Simulation summary

Ni2AuZn4 (I4/mmm) by r2SCAN -> wavelength at the reflectance minimum 480 nm, dip reflectance 50 %
K$_{6}$SbF$_{12}$ (R$\bar{3}$, no. 148) by r2SCAN -> net magnetic moment μ 0.05 μ_B/atom